ordered TaW0.5Mo1.5P (space group Fmm2, no. 42)
functional: DFT-PBEsol
net spin moment: 0.00 μB per atom

Co2FeO4 (space group R-3m, no. 166)
functional: DFT-r2SCAN
formation energy per atom: -1.40 eV per atom

Tc3Pd (space group P6_3/mmc, no. 194)
functional: DFT-r2SCAN
shear elastic modulus: 158 GPa
elastic modulus: 398 GPa

AgScSe2 (space group I41md)
functional: r2SCAN+rVV10
calculated band-gap energy: 0.41 eV

CsVF3 (space group P63/mmc), double counting: following, kelvin: 600
functional: PBEsol+DMFT at 600 K
spectral weight on magnetic ions normalised to the total at the poorer edge of the DMFT energy gap, assigned 0 if there is no gap or a broad band sets it: 87 %

RbBaBi (space group P6_3/mmc, no. 194)
functional: r2SCAN+rVV10
calculated band-gap energy: 0.50 eV

TlCo2SbO6 (space group P-6c2, no. 188), nonmagnetic calculation
functional: DFT-r2SCAN
formation energy per atom: -1.33 eV per atom

RhGa3 (space group Cmcm, no. 63)
functional: DFT-PBE
density ρ: 8.03 g/cc
energy relative to competing phases: -20 meV/atom
cohesive energy: 3.84 eV per atom
DOS at the Fermi level: 0.33 per eV per atom

La2Mn2O5N (space group C2, no. 5)
functional: DFT-r2SCAN
net spin moment: 0.00 μB per atom

Na3Fe4As4 (space group P4mm, no. 99)
functional: DFT-r2SCAN
formation energy per atom: -0.33 eV per atom

CrSn2NbO6 (space group R3)
functional: r2SCAN+rVV10
formation energy per atom: -2.20 eV per atom

BaSrPb (space group Pnma, no. 62)
functional: r2SCAN+rVV10
bulk elastic modulus: 25 GPa